Computed values

[GGA-PBEsol] SrMgGe3 [Cmcm], (001) surface, 4.0 Å film (remark: doubtful): density of states within about 0.2 eV of the Fermi energy = 0.387 states/eV per atom
[r²SCAN] TaTi2Si3 [P2/m]: density of states within about 0.2 eV of the Fermi energy = 0.545 states/eV per atom
[GGA-PBEsol] NiCu4, (110) film, slab thickness ca. 8 Å, Miller indices {210} in the underlying cubic lattice, Ru substitution at the outermost Cu positions: density of states within about 0.2 eV of the Fermi energy = 0.796 states/eV per atom, spin polarisation near the Fermi level = -48.32 %, largest local magnetic moment (spin contribution) = 1.662 Bohr magnetons
[WC] PtNiCu6 [C2/m]: density of states within about 0.2 eV of the Fermi energy = 0.417 states/eV per atom
[OFR2] TaNbC2 [I41/amd]: density of states within about 0.2 eV of the Fermi energy = 0.348 states/eV per atom
[HSE] Ga2Al [P4/mmm]: density of states within about 0.2 eV of the Fermi energy = 0.356 states/eV per atom, average Fermi velocity = 12.42 10⁵ m/s
[r²SCAN] TaIrSi(110) surface [Pnma], 9.7 Å slab: density of states within about 0.2 eV of the Fermi energy = 0.529 states/eV per atom
[r²SCAN] Pd6AuSb2(010) surface [C2/m], 6.2 Å slab: density of states within about 0.2 eV of the Fermi energy = 0.502 states/eV per atom
[GGA-PBEsol] AgZn4(110) surface [C2/m], 10.5 Å slab: density of states within about 0.2 eV of the Fermi energy = 0.302 states/eV per atom
[vdW-DF2] Sc6Ru5Ag(001) surface [Immm], 6.7 Å slab: density of states within about 0.2 eV of the Fermi energy = 0.938 states/eV per atom
[optB88-vdW] CrNi4 [I4/m]: density of states within about 0.2 eV of the Fermi energy = 1.230 states/eV per atom
[MS-PBEl] BaLaZn2Si2(11-20) surface [P-3m1], 8.5 Å slab: density of states within about 0.2 eV of the Fermi energy = 0.465 states/eV per atom